Calculated properties

Compound	Symmetry	System	Theory	Result
MgAg$_{3}$Ga$_{3}$	R$\bar{3}$, No. 148	-	HSE06 hybrid DFT	DOS near E$_{F}$ (about ±0.4 eV) 0.205 states/eV per atom
Ta$_{3}$Mo$_{2}$Fe (110) surface	P4/mmm, No. 123	8.9 Å thick film	DFT-LDA	DOS near E$_{F}$ (about ±0.2 eV) 0.886 states/eV per atom; spin polarisation in the vicinity of the Fermi level 1.57 %; largest local magnetic moment (spin contribution) 1.160 μB